Computed values

At the ωB97M-V//ωB97X-D3(BJ) level, the gas-phase ion-pair formation e⁻ + TiCl3(Me-amd) → TiCl2(Me-amd)⁺ + Cl⁻ + e⁻ (Me-amd: N,N'-dimethylacetamidinato) (remark: not checked against measurements) shows an Eth (thermochemical, 0 K) of 6.59 eV.
At the CCSD(T)//ωB97X-D3(BJ) level, the gas-phase ion-pair formation e⁻ + Nb(NtBu)Br → Nb(NtBu)⁺ + Br⁻ + e⁻ (remark: not checked against measurements; some of this molecule's thresholds have a large triples correction) shows an Eth (thermochemical, 0 K) of 7.34 eV.
At the ωB97M-V//ωB97X-D3(BJ) level, the gas-phase ion-pair formation e⁻ + SbH2(NEt2) → SbH(NEt2)⁺ + H⁻ + e⁻ (remark: not checked against measurements) shows an Eth (thermochemical, 0 K) of 8.47 eV.
At the CCSD(T)//ωB97X-D3(BJ) level, the gas-phase dissociative electron attachment e⁻ + CF3CHFCF3 → i-C3F7 + H⁻ (parent molecule: 1,1,1,2,3,3,3-heptafluoropropane) (remark: not checked against measurements) shows an Eth (thermochemical, 0 K) of 3.67 eV.
According to ωB97M-V//ωB97X-D3(BJ), the gas-phase dissociative electron attachment e⁻ + Ti(OMe)3(OSiMe3) → Ti(OMe)2(OSiMe3) + OCH3⁻ (remark: not checked against measurements) has an Eth (thermochemical, 0 K) of 2.42 eV.
According to CCSD(T)//ωB97X-D3(BJ), the gas-phase dissociative electron attachment e⁻ + GeH3(NEt2) → GeH3⁻ + NEt2 (remark: not checked against measurements) has an Eth (thermochemical, 0 K) of 1.43 eV.
According to r2SCAN-D4//ωB97X-D3(BJ), the gas-phase dissociative electron attachment e⁻ + VCl3(NEt2) → VCl3 + NEt2⁻ (remark: not checked against measurements) has an Eth (thermochemical, 0 K) of 2.33 eV.
At the B2GP-PLYP-D3(BJ)//ωB97X-D3(BJ) level, the gas-phase dissociative ionization e⁻ + NbCl5(SMe2) → NbCl4(SMe2) + Cl⁺ + 2 e⁻ (remark: not checked against measurements) shows an Eth (thermochemical, 0 K) of 15.90 eV.
At the B2GP-PLYP-D3(BJ)//ωB97X-D3(BJ) level, the gas-phase dissociative ionization e⁻ + MnCp(CO)(CNMe) → Mn(CO)(CNMe) + Cp⁺ + 2 e⁻ (CNMe: methyl isocyanide) (remark: not checked against measurements; a ground state's spin is unsure; spin-contaminated) shows an Eth (thermochemical, 0 K) of 11.72 eV.
At the ωB97M-V//ωB97X-D3(BJ) level, the gas-phase dissociative ionization e⁻ + SbCl3(SMe2) → SbCl2(SMe2)⁺ + Cl + 2 e⁻ (remark: not checked against measurements) shows an Eth (thermochemical, 0 K) of 9.75 eV.
According to r2SCAN-D4//ωB97X-D3(BJ), the gas-phase dissociative ionization e⁻ + Y(OH)(OEt)2 → Y(OEt)2 + OH⁺ + 2 e⁻ (remark: not checked against measurements) has an Eth (thermochemical, 0 K) of 18.08 eV.
According to CCSD(T)//ωB97X-D3(BJ), the gas-phase dissociative ionization e⁻ + As(NMe2)2 → As(NMe2) + NMe2⁺ (rearranged) + 2 e⁻ (remark: not checked against measurements; a ground state's spin is unsure) has an Eth (thermochemical, 0 K) of 8.12 eV.
At the ωB97M-V//ωB97X-D3(BJ) level, the gas-phase dissociative electron attachment e⁻ + CrO2(OH)(OiPr) → CrO2(OiPr) + OH⁻ (remark: not checked against measurements; the double hybrid and the other functionals disagree) shows an Eth (thermochemical, 0 K) of 1.52 eV.
At the CCSD(T)//ωB97X-D3(BJ) level, the gas-phase electron–BCl2(NC4H8) collision process yielding the BCl(NC4H8)⁺ fragment ion, a neutral Cl atom and 2 free electrons (ligand: pyrrolidino) (remark: not checked against measurements) shows an Eth (thermochemical, 0 K) of 11.43 eV.
At the PBE0-D3(BJ)//ωB97X-D3(BJ) level, the gas-phase dissociative ionization e⁻ + As(NEt2)2(OH) → As(NEt2)2 + OH⁺ + 2 e⁻ (remark: not checked against measurements) shows an Eth (thermochemical, 0 K) of 16.43 eV.
At the r2SCAN-D4//ωB97X-D3(BJ) level, the gas-phase ion-pair formation e⁻ + Pt(MeCp)Me2(NH2) → Pt(MeCp)Me(NH2)⁺ + CH3⁻ + e⁻ (remark: not checked against measurements) shows an Eth (thermochemical, 0 K) of 7.96 eV.
According to CCSD(T)//ωB97X-D3(BJ), the gas-phase dipolar dissociation e⁻ + AlF3(py) → AlF2(py)⁺ + F⁻ + e⁻ (py: pyridine) (remark: not checked against measurements) has an Eth (thermochemical, 0 K) of 9.42 eV.
According to r2SCAN-D4//ωB97X-D3(BJ), the gas-phase ion-pair formation e⁻ + SbCl3(thf) → SbCl2(thf)⁺ + Cl⁻ + e⁻ (thf: tetrahydrofuran) (remark: not checked against measurements) has an Eth (thermochemical, 0 K) of 6.28 eV.
According to CCSD(T)//ωB97X-D3(BJ), the gas-phase dissociative ionization e⁻ + SiCl3(OtBu) → SiCl2(OtBu) + Cl⁺ + 2 e⁻ (remark: not checked against measurements) has an Eth (thermochemical, 0 K) of 17.72 eV.
According to PBE0-D3(BJ)//ωB97X-D3(BJ), the gas-phase dissociative electron attachment e⁻ + V(NtBu)H3 → VH3⁻ + NtBu (remark: not checked against measurements; the double hybrid and the other functionals disagree) has an Eth (thermochemical, 0 K) of 2.45 eV.
At the PBE0-D3(BJ)//ωB97X-D3(BJ) level, the gas-phase dissociative ionization e⁻ + LaCl3(py) → LaCl2(py)⁺ (rearranged) + Cl + 2 e⁻ (py: pyridine) (remark: not checked against measurements) shows an Eth (thermochemical, 0 K) of 10.35 eV.
At the PBE0-D3(BJ)//ωB97X-D3(BJ) level, the gas-phase dissociative electron attachment e⁻ + VEt3(OH) → VEt2(OH) + C2H5⁻ (remark: not checked against measurements) shows an Eth (thermochemical, 0 K) of 2.33 eV.
According to CCSD(T)//ωB97X-D3(BJ), the gas-phase dissociative ionization e⁻ + MoCl(NCMe)2 → Mo(NCMe)2 + Cl⁺ + 2 e⁻ (NCMe: acetonitrile) (remark: not checked against measurements; some of this molecule's thresholds have a large triples correction) has an Eth (thermochemical, 0 K) of 17.56 eV.
At the B2GP-PLYP-D3(BJ)//ωB97X-D3(BJ) level, the gas-phase dissociative electron attachment e⁻ + SeMe(NiPr2) → Se(NiPr2)⁻ + CH3 (remark: not checked against measurements) shows an Eth (thermochemical, 0 K) of 0.79 eV.